Computed values

compound  symmetry  method  result
Ca2Fe2O7  Fd-3m, #227  r²SCAN+U  plasma frequency ωp 0.67 eV; RMS Fermi velocity 1.29 ×10⁵ m/s; bulk resistivity × electron mean free path 163 ×10⁻¹⁶ Ω m²; charge-current spin polarization Pj 100 %
Fe2Rh9Pd  P4/mmm  DFT-r2SCAN  plasma frequency ωp 4.43 eV; RMS Fermi velocity 3.01 ×10⁵ m/s; bulk resistivity × electron mean free path 8.53 ×10⁻¹⁶ Ω m²; smallest intraband plasma frequency 3.24 eV; maximum plasma frequency 4.92 eV; resistivity–mean free path product along the best axis 7.15 ×10⁻¹⁶ Ω m²
BaAl5  P6/mmm, #191  DFT-r2SCAN  plasma frequency ωp 5.79 eV; RMS Fermi velocity 8.02 ×10⁵ m/s; bulk resistivity × electron mean free path 13.1 ×10⁻¹⁶ Ω m²; smallest intraband plasma frequency 5.23 eV; maximum plasma frequency 6.77 eV; resistivity–mean free path product along the best axis 10.6 ×10⁻¹⁶ Ω m²
Ba2ZnGaN  P21/m, #11  r²SCAN+rVV10  plasma frequency ωp 1.92 eV; RMS Fermi velocity 2.94 ×10⁵ m/s; bulk resistivity × electron mean free path 51.3 ×10⁻¹⁶ Ω m²; smallest intraband plasma frequency 0.48 eV; maximum plasma frequency 3.01 eV; resistivity–mean free path product along the best axis 28.0 ×10⁻¹⁶ Ω m²
La2RuAuIn  P21/m, #11  DFT-r2SCAN  plasma frequency ωp 2.64 eV; RMS Fermi velocity 3.59 ×10⁵ m/s; bulk resistivity × electron mean free path 27.3 ×10⁻¹⁶ Ω m²; smallest intraband plasma frequency 2.47 eV; maximum plasma frequency 2.78 eV; resistivity–mean free path product along the best axis 25.9 ×10⁻¹⁶ Ω m²
Sc4GeBiSe2  P2/m, #10  DFT-r2SCAN  plasma frequency ωp 3.42 eV; RMS Fermi velocity 5.76 ×10⁵ m/s; bulk resistivity × electron mean free path 24.6 ×10⁻¹⁶ Ω m²; smallest intraband plasma frequency 3.15 eV; maximum plasma frequency 3.61 eV; resistivity–mean free path product along the best axis 22.7 ×10⁻¹⁶ Ω m²
Ti2VRh5  Pbam, #55  DFT-r2SCAN  plasma frequency ωp 2.92 eV; RMS Fermi velocity 2.97 ×10⁵ m/s; bulk resistivity × electron mean free path 18.5 ×10⁻¹⁶ Ω m²; smallest intraband plasma frequency 2.76 eV; maximum plasma frequency 3.17 eV; resistivity–mean free path product along the best axis 16.2 ×10⁻¹⁶ Ω m²
Hf2TiTe4  C2/m, #12  r²SCAN+rVV10  plasma frequency ωp 2.05 eV; RMS Fermi velocity 2.68 ×10⁵ m/s; bulk resistivity × electron mean free path 35.1 ×10⁻¹⁶ Ω m²; smallest intraband plasma frequency 1.45 eV; maximum plasma frequency 2.31 eV; resistivity–mean free path product along the best axis 26.5 ×10⁻¹⁶ Ω m²
Ca2MnRh2  Immm, #71  DFT-r2SCAN  plasma frequency ωp 3.46 eV; RMS Fermi velocity 4.87 ×10⁵ m/s; bulk resistivity × electron mean free path 20.9 ×10⁻¹⁶ Ω m²; smallest intraband plasma frequency 3.00 eV; maximum plasma frequency 3.86 eV; resistivity–mean free path product along the best axis 17.5 ×10⁻¹⁶ Ω m²
CaGa2Sb2  P63/mmc, #194  r²SCAN+rVV10  plasma frequency ωp 0.90 eV; RMS Fermi velocity 5.04 ×10⁵ m/s; bulk resistivity × electron mean free path 313 ×10⁻¹⁶ Ω m²; smallest intraband plasma frequency 0.79 eV; maximum plasma frequency 1.08 eV; resistivity–mean free path product along the best axis 237 ×10⁻¹⁶ Ω m²
BaMg2Au4Zn  R-3m  DFT-r2SCAN  plasma frequency ωp 4.54 eV; RMS Fermi velocity 6.58 ×10⁵ m/s; bulk resistivity × electron mean free path 17.7 ×10⁻¹⁶ Ω m²; smallest intraband plasma frequency 2.56 eV; maximum plasma frequency 5.26 eV; resistivity–mean free path product along the best axis 13.9 ×10⁻¹⁶ Ω m²
TiCo2Zn  Fm-3m  DFT-r2SCAN  plasma frequency ωp 3.58 eV; RMS Fermi velocity 3.58 ×10⁵ m/s; bulk resistivity × electron mean free path 15.8 ×10⁻¹⁶ Ω m²
Y3Pt7Cu2  R-3m, #166  DFT-r2SCAN  plasma frequency ωp 2.93 eV; RMS Fermi velocity 3.11 ×10⁵ m/s; bulk resistivity × electron mean free path 18.8 ×10⁻¹⁶ Ω m²; smallest intraband plasma frequency 2.78 eV; maximum plasma frequency 3.00 eV; resistivity–mean free path product along the best axis 18.5 ×10⁻¹⁶ Ω m²
La6Mg23P  Fm-3m  DFT-r2SCAN  plasma frequency ωp 2.06 eV; RMS Fermi velocity 2.21 ×10⁵ m/s; bulk resistivity × electron mean free path 31.2 ×10⁻¹⁶ Ω m²
Ca2Ni4PdAs3  P-4m2, #115  DFT-r2SCAN  plasma frequency ωp 3.92 eV; RMS Fermi velocity 3.76 ×10⁵ m/s; bulk resistivity × electron mean free path 12.4 ×10⁻¹⁶ Ω m²; smallest intraband plasma frequency 2.91 eV; maximum plasma frequency 4.34 eV; resistivity–mean free path product along the best axis 10.2 ×10⁻¹⁶ Ω m²
FeNiRh  Imm2  DFT-r2SCAN  plasma frequency ωp 5.30 eV; RMS Fermi velocity 4.44 ×10⁵ m/s; bulk resistivity × electron mean free path 11.5 ×10⁻¹⁶ Ω m²; smallest intraband plasma frequency 5.19 eV; maximum plasma frequency 5.43 eV; resistivity–mean free path product along the best axis 10.2 ×10⁻¹⁶ Ω m²
ordered BaPt3In0.5Ga0.5  R-3m, #166  DFT-r2SCAN  plasma frequency ωp 2.40 eV; RMS Fermi velocity 5.11 ×10⁵ m/s; bulk resistivity × electron mean free path 46.1 ×10⁻¹⁶ Ω m²; smallest intraband plasma frequency 1.19 eV; maximum plasma frequency 2.81 eV; resistivity–mean free path product along the best axis 34.4 ×10⁻¹⁶ Ω m²
Zr2CuAuGa2  P3m1, #156  DFT-r2SCAN  plasma frequency ωp 2.33 eV; RMS Fermi velocity 3.53 ×10⁵ m/s; bulk resistivity × electron mean free path 37.9 ×10⁻¹⁶ Ω m²; smallest intraband plasma frequency 1.86 eV; maximum plasma frequency 2.53 eV; resistivity–mean free path product along the best axis 35.0 ×10⁻¹⁶ Ω m²
Pt9InSb2  P4/mmm  DFT-r2SCAN  plasma frequency ωp 2.58 eV; RMS Fermi velocity 3.62 ×10⁵ m/s; bulk resistivity × electron mean free path 29.6 ×10⁻¹⁶ Ω m²; smallest intraband plasma frequency 2.05 eV; maximum plasma frequency 2.81 eV; resistivity–mean free path product along the best axis 25.9 ×10⁻¹⁶ Ω m²
Y2Ir3CuAl4  P-4m2, #115  DFT-r2SCAN  plasma frequency ωp 4.40 eV; RMS Fermi velocity 4.76 ×10⁵ m/s; bulk resistivity × electron mean free path 12.7 ×10⁻¹⁶ Ω m²; smallest intraband plasma frequency 3.15 eV; maximum plasma frequency 4.91 eV; resistivity–mean free path product along the best axis 10.3 ×10⁻¹⁶ Ω m²
Ba3RhCu  P21/m  DFT-r2SCAN  plasma frequency ωp 1.68 eV; RMS Fermi velocity 3.08 ×10⁵ m/s; bulk resistivity × electron mean free path 64.4 ×10⁻¹⁶ Ω m²; smallest intraband plasma frequency 1.29 eV; maximum plasma frequency 2.14 eV; resistivity–mean free path product along the best axis 45.3 ×10⁻¹⁶ Ω m²
BaNiRhZn  R3m, #160  DFT-r2SCAN  plasma frequency ωp 3.84 eV; RMS Fermi velocity 4.80 ×10⁵ m/s; bulk resistivity × electron mean free path 17.5 ×10⁻¹⁶ Ω m²; smallest intraband plasma frequency 2.12 eV; maximum plasma frequency 4.46 eV; resistivity–mean free path product along the best axis 13.1 ×10⁻¹⁶ Ω m²
La2YAg2  P21/m, #11  DFT-r2SCAN  plasma frequency ωp 2.62 eV; RMS Fermi velocity 2.85 ×10⁵ m/s; bulk resistivity × electron mean free path 22.1 ×10⁻¹⁶ Ω m²; smallest intraband plasma frequency 2.35 eV; maximum plasma frequency 2.83 eV; resistivity–mean free path product along the best axis 19.6 ×10⁻¹⁶ Ω m²
BaLaZn4  P6/mmm, #191  DFT-r2SCAN  plasma frequency ωp 3.73 eV; RMS Fermi velocity 3.54 ×10⁵ m/s; bulk resistivity × electron mean free path 16.4 ×10⁻¹⁶ Ω m²; smallest intraband plasma frequency 1.77 eV; maximum plasma frequency 4.40 eV; resistivity–mean free path product along the best axis 12.6 ×10⁻¹⁶ Ω m²